Computed values

Compound	Space group	Method	Remark	Computed E_g [eV]
tetragonal NpO5Tl4	#87	r2SCAN	-	1.7
orthorhombic Cl4Tc	#61	r2SCAN+rVV10	-	1.6
tetragonal Ge2Mn4Tm	#136	r2SCAN	4f levels left out	0.0
monoclinic As2PoTe2	#12	HSE06	-	0.7